First-principles data

A neutral N vacancy in LiZr2N3 (Cmcm) was studied in r2SCAN, where its M_tot(with vacancy) − M_tot(pristine) equals 0.00 μB. Within r2SCAN, a neutral vacant nitrogen site in LaTiN2 (Pmmn) is found to have a M_tot(with vacancy) − M_tot(pristine) of 0.00 μB. Within r2SCAN, a neutral vacant cobalt site in full-Heusler Co2FeGe is found to have a M_tot(with vacancy) − M_tot(pristine) of -3 μB. Within r2SCAN+rVV10, a neutral vacant selenium site in K2Zn3Se4 (Ibam) is found to have a M_tot(with vacancy) − M_tot(pristine) of 0.00 μB. Within r2SCAN+rVV10, a neutral vacant tellurium site in arsenopyrite-type FeAsTe is found to have a M_tot(with vacancy) − M_tot(pristine) of 0.00 μB. Within r2SCAN+rVV10, a neutral vacant tellurium site in CdInSbTe (R3m) is found to have a M_tot(with vacancy) − M_tot(pristine) of 0.00 μB. Within HSE06, a neutral vacant oxygen site in Cd2Ti3O8 (C2/m) is found to have a M_tot(with vacancy) − M_tot(pristine) of 0.00 μB. A neutral vacant sulfur site in titanium trisulphide (TiS3) (P21/m) was studied in HSE06+D3, where its M_tot(with vacancy) − M_tot(pristine) equals 0.00 μB. A neutral vacant lanthanum site in La2ZrO5 (Pnma) was studied in r2SCAN, where its M_tot(with vacancy) − M_tot(pristine) equals 1 μB. A neutral O vacancy in In2MoO6 (P42/mnm) was studied in r2SCAN (remark: unsure), where its M_tot(with vacancy) − M_tot(pristine) equals 0.00 μB. A neutral vacant oxygen site in LaPd2O4 (I41/a) was studied in r2SCAN, where its M_tot(with vacancy) − M_tot(pristine) equals 0.95 μB. Within r2SCAN, a neutral N vacancy in MgTi5N6 (C2/m) is found to have a M_tot(with vacancy) − M_tot(pristine) of 0.00 μB. Within r2SCAN, a neutral vacant oxygen site in MgRu2O6 (P42/mnm) is found to have a M_tot(with vacancy) − M_tot(pristine) of 2 μB. Within r2SCAN+rVV10, a neutral vacant ruthenium site in L21 Ru2FeSi is found to have a M_tot(with vacancy) − M_tot(pristine) of -1.91 μB. Within r2SCAN+rVV10, a neutral vacant silver site in AgZnInSe3 (Cm) is found to have a M_tot(with vacancy) − M_tot(pristine) of 0.00 μB. Within r2SCAN, a neutral vacant silver site in Ag2BeGeSe4 (I-4) is found to have a M_tot(with vacancy) − M_tot(pristine) of 0.00 μB.